Calculated properties

According to HSE06-D3//r²SCAN+rVV10, RuCp2 adsorbed on bare α-Al2O3(1-102) (coverage 0.82 per nm², intact) (remark: not checked against measurements) has an adsorption energy (negative if bound) of -0.98 eV.

At the vdW-DF2 level, TaCl5 adsorbed on bare Cu(100) (coverage 0.99 per nm², intact) (remark: the same calculation in r2SCAN+rVV10 missed its lab check) shows an adsorption energy (negative if bound) of -0.64 eV.

At the HSE06-D3//r²SCAN+rVV10 level, EtSH adsorbed on GaN(0001), with H on three in four of the top Ga atoms (coverage 0.95 per nm², intact) (remark: not checked against measurements; the slab has an unscreened polarization field) shows an adsorption energy (negative if bound) of -1.54 eV.

At the RPBE-D3//r²SCAN+rVV10 level, SiH2(NMe2)2 adsorbed on Si(111), with one H on each top Si atom (coverage 0.87 per nm², intact) (remark: not checked against measurements) shows an adsorption energy (negative if bound) of -0.41 eV.

At the RPBE//rev-vdW-DF2 level, Si2H6 adsorbed on Si-terminated NiSi2(111) precovered with 7.8 CO per nm² (1.15 nm² cell) (remark: the same calculation in rev-vdW-DF2 missed its lab check on clean surfaces; the surface itself rearranges; the layer rearranges into a lower form than its reference; the layer has a lower arrangement that the search missed; the layer is metastable) shows an adsorption energy E_ads (negative = bound) of 0.40 eV and a change in E_ads with respect to the pristine surface (positive = less strongly bound) of 0.20 eV.

According to r²SCAN+rVV10//rev-vdW-DF2, H2 adsorbed on Rh(211) precovered with 2.2 acac per nm² (1.78 nm² cell, acac: acetylacetonate) (remark: the same calculation in rev-vdW-DF2 missed its lab check on clean surfaces; it may split as it lands; the slab's lower magnetic state isn't used) has an adsorption energy E_ads (negative = bound) of -0.31 eV.

At the r²SCAN+rVV10//rev-vdW-DF2 level, CH4 adsorbed on Al/Cu-terminated θ-CuAl2(101) (remark: the same calculation in rev-vdW-DF2 missed its lab check) shows an adsorption energy E_ads (negative = bound) of -0.12 eV.

According to rev-vdW-DF2, Ni(iPr-dad)2 adsorbed on Al-terminated NiAl(100) (iPr-dad: 1,4-diisopropyl-1,4-diazabutadiene) (remark: this method missed its lab check) has an adsorption energy E_ads (negative = bound) of -2.64 eV and a formation energy taking Ni(s), CH4(g), NH3(g) and H2(g) as the reference states of 13.11 eV.

At the r²SCAN+rVV10//rev-vdW-DF2 level, Co(EtCp)2 adsorbed on Si-terminated CoSi2(111) precovered with 2.0 (EtCp) per nm² (1.49 nm² cell) (remark: the same calculation in rev-vdW-DF2 missed its lab check on clean surfaces; the search may have missed a lower arrangement of the layer) shows an adsorption energy E_ads (negative = bound) of -1.01 eV.

At the RPBE//rev-vdW-DF2 level, SiCl4 adsorbed on Si-terminated IrSi(011) (axes b < a < c) precovered with 10.2 P per nm² (1.57 nm² cell) (remark: the same calculation in rev-vdW-DF2 missed its lab check on clean surfaces) shows an adsorption energy E_ads (negative = bound) of 0.26 eV and a change in E_ads with respect to the pristine surface (positive = less strongly bound) of -0.02 eV.

At the rev-vdW-DF2 level, IrH(CO)4 on CO/Ir(111) at a precoverage of 5.8 CO/nm² (1.03 nm² cell) (remark: this method missed its lab check on clean surfaces; the layer rearranges into a higher form than its reference, and a lower one may exist; an adsorbed state may be short-lived; it may split as it lands) shows an adsorption energy E_ads (negative = bound) of -2.36 eV.

According to rev-vdW-DF2, chlorotrimethylsilane on the clean Ni(100) surface (coverage 1.04 per nm², intact) (remark: the same calculation in r2SCAN+rVV10 missed its lab check; at best metastable, as a reacted form is lower in r2SCAN+rVV10) has an adsorption energy (negative if bound) of -0.67 eV.

At the RPBE//rev-vdW-DF2 level, MoO2F2 on NH/Mo(110) at a precoverage of 10.7 NH/nm² (1.12 nm² cell) (remark: the same calculation in rev-vdW-DF2 missed its lab check on clean surfaces; the layer rearranges into a higher form than its reference, and a lower one may exist) shows an adsorption energy E_ads (negative = bound) of -0.81 eV.

According to rev-vdW-DF2//r²SCAN+rVV10, EtOH adsorbed on 4H-SiC(000-1), with one H on each top C atom (coverage 1.02 per nm², intact) (remark: not checked against measurements) has an adsorption energy (negative if bound) of -0.26 eV.

According to rev-vdW-DF2, Ru(dmpd)2 adsorbed on Ru(0001) precovered with 1.3 dmpd per nm² (1.59 nm² cell, dmpd: 2,4-dimethylpentadienyl) (remark: this method missed its lab check on clean surfaces) has an adsorption energy E_ads (negative = bound) of -0.99 eV and a change in E_ads with respect to the pristine surface (positive = less strongly bound) of 0.46 eV.

At the r²SCAN+rVV10 level, SiH(NMe2)3 adsorbed on bare wurtzite ZnO(10-10) (coverage 0.75 per nm², intact) (remark: not checked against measurements; partly dissociated, with a bond stretched by over 18%; at best metastable, as a reacted form is lower in r2SCAN+rVV10) shows an adsorption energy (negative if bound) of -2.46 eV.

At the optB88-vdW//rev-vdW-DF2 level, Al(C2H5)3 adsorbed on Al-terminated Al3Ta(110) precovered with 15.1 F per nm² (1.4 nm² cell) (remark: the same calculation in rev-vdW-DF2 missed its lab check on clean surfaces; the surface itself rearranges; the layer has a lower arrangement that the search missed; the search may have missed a lower arrangement of the layer; may include a further rebuilding of the surface) shows an adsorption energy E_ads (negative = bound) of -1.26 eV.

At the RPBE//rev-vdW-DF2 level, CO2 adsorbed on Ni/Si-terminated NiSi(111) precovered with 8.6 CO per nm² (1.16 nm² cell) (remark: the same calculation in rev-vdW-DF2 missed its lab check on clean surfaces; the layer rearranges into a higher form than its reference, and a lower one may exist) shows an adsorption energy E_ads (negative = bound) of 0.54 eV and a change in E_ads with respect to the pristine surface (positive = less strongly bound) of 0.84 eV.

According to r²SCAN+rVV10, W(CO)6 on Ge(100)-(2×1) with each dimer atom capped by a single H (coverage 0.78 per nm², intact) (remark: not checked against measurements) has an adsorption energy (negative if bound) of -0.46 eV.

At the RPBE level, N2H4 adsorbed on the clean Al(111) surface (coverage 0.91 per nm², intact) (remark: the same calculation in r2SCAN+rVV10 missed its lab check) shows an adsorption energy (negative if bound) of -0.42 eV.

At the r²SCAN+rVV10//rev-vdW-DF2 level, Ru/Si-terminated CsCl-type RuSi(110) precovered with 7.2 Cl per nm², with SiH3Cl adsorbed (0.97 nm² cell) (remark: the same calculation in rev-vdW-DF2 missed its lab check on clean surfaces; the layer rearranges into a higher form than its reference, and a lower one may exist) shows an adsorption energy E_ads (negative = bound) of -0.92 eV.

At the r²SCAN+rVV10 level, H2 on amorphous HfO2 (6.7 F per nm²) (coverage 0.84 per nm², intact) (remark: not checked against measurements; one small patch, and a learned potential made the glass; the surface is metastable, as it has a lower form) shows an adsorption energy (negative if bound) of -0.21 eV.

At the vdW-DF2 level, OH adsorbed on the clean TiC(100) surface (coverage 0.82 per nm², intact) (remark: the same calculation in r2SCAN+rVV10 missed its lab check; at best metastable, as a reacted form is lower in r2SCAN+rVV10) shows an adsorption energy (negative if bound) of -2.84 eV.

According to optB88-vdW//rev-vdW-DF2, N2(ads) on Si-terminated t-WSi2(112) with preadsorbed Si (14.5 nm⁻²) (1.24 nm² cell) (remark: the same calculation in rev-vdW-DF2 missed its lab check on clean surfaces; the surface itself rearranges; the layer rearranges into a lower form than its reference; an adsorbed state may be short-lived; the search may have missed a lower arrangement of the layer) has an adsorption energy E_ads (negative = bound) of -0.36 eV and a change in E_ads with respect to the pristine surface (positive = less strongly bound) of -0.20 eV.

According to r²SCAN+rVV10//rev-vdW-DF2, SiH3CH3 on Si-terminated tetragonal MoSi2(112) with 1.8 C6H6 nm⁻² preadsorbed (1.65 nm² cell) (remark: the same calculation in rev-vdW-DF2 missed its lab check on clean surfaces) has an adsorption energy E_ads (negative = bound) of -0.40 eV.

According to RPBE-D3//r²SCAN+rVV10, ZnEt2 adsorbed on fluorinated rutile SnO2(110), with 4.7 terminal F and 4.7 bridging F per nm² (coverage 0.78 per nm², intact) (remark: not checked against measurements; the gap nearly closes, so it's sensitive to the cell and method; depends on the slab's thickness; at best metastable, as a reacted form is lower in r2SCAN+rVV10) has an adsorption energy (negative if bound) of -1.66 eV.

According to rev-vdW-DF2, Ta(NMe2)5 adsorbed on bare TiN(111), ending in Ti (coverage 0.68 per nm², intact) (remark: the same calculation in r2SCAN+rVV10 missed its lab check; at best metastable, as a reacted form is lower in r2SCAN+rVV10) has an adsorption energy (negative if bound) of -0.98 eV.

At the ωB97M-V//r²SCAN+rVV10 level, Si2H6 adsorbed on the clean GaAs(110) surface (coverage 0.74 per nm², intact) (remark: the same calculation in r2SCAN+rVV10 missed its lab check) shows an adsorption energy (negative if bound) of -0.68 eV.

According to ωB97M-V//r²SCAN+rVV10, C2H6 adsorbed on hydroxylated β-Ga2O3(010), with 5.8 terminal OH and 5.8 bridging OH per nm² (coverage 0.73 per nm², intact) (remark: not checked against measurements) has an adsorption energy (negative if bound) of -0.35 eV.

According to rev-vdW-DF2, N2O adsorbed on the clean Pd(111) surface (coverage 0.95 per nm², intact) (remark: the same calculation in r2SCAN+rVV10 missed its lab check) has an adsorption energy (negative if bound) of -0.30 eV.

According to rev-vdW-DF2//r²SCAN+rVV10, SiH2(NEt2)2 adsorbed on fluorinated rutile TiO2(110), with 5.2 terminal F and 5.2 bridging F per nm² (coverage 0.65 per nm², intact) (remark: not checked against measurements; the gap nearly closes, so it's sensitive to the cell and method; depends on the slab's thickness; the surface is metastable, as it has a lower form; at best metastable, as a reacted form is lower in r2SCAN+rVV10) has an adsorption energy (negative if bound) of -1.26 eV.

At the ωB97M-V//r²SCAN+rVV10 level, pyridine adsorbed on fluorinated bixbyite Y2O3(111), with 9.3 F per nm² (coverage 0.52 per nm², intact) (remark: not checked against measurements; one of several forms of this termination) shows an adsorption energy (negative if bound) of -1.13 eV.